Simulation summary

We ran DFT-r2SCAN on rock-salt magnesium telluride (+1% strain applied along the [001] axis) and found that its optical transition energy (median) is 4.872 eV.

When TeO3 (P6322) is calculated with SCAN, the optical transition energy (median) is 7.971 eV.

We ran DFT-PBEsol on Bi2O6Te (Aea2, no. 41) and found that its optical transition energy (median) is 6.433 eV.

We ran DFT-r2SCAN on AlBi2LaO6 (R3, no. 146) and found that its optical transition energy (median) is 6.450 eV.

When AgCa2Cl6Li (R3, no. 146) (at a pressure of 1 GPa) is calculated with LAK, the optical transition energy (median) is 10.00 eV.

When rock-salt germanium telluride is calculated with r2SCAN+rVV10, the optical transition energy (median) is 1.218 eV.

We ran HSE06+BSE on Br8SnSr2 (C2/m, no. 12) and found that its optical transition energy (median) is 6.532 eV.

We ran SCAN+rVV10 on Cs5AuO2Te (P4/mmm) (+0.75% uniaxial strain along [001]) and found that its optical transition energy (median) is 6.021 eV.

When Cd2HgS4Sn (I-42m, no. 121) is calculated with DFT-r2SCAN, the optical transition energy (median) is 4.806 eV.

We ran DFT-r2SCAN on CdO4PbZn (P2/m, no. 10) and found that its optical transition energy (median) is 6.085 eV.

We ran DFT-PBEsol on CoH6Rb3 (Fm-3m, no. 225) (biaxially strained by +2.4% in the (111) plane, cell otherwise fixed) and found that its optical transition energy (median) is 5.905 eV, its strain energy is 2.560 meV/atom and its average in-plane normal stress (+ tensile, − compressive) is 1.285 GPa.

We ran rev-vdW-DF2 on silicon tetrachloride (C2/c, no. 15) and found that its optical transition energy (median) is 10.10 eV.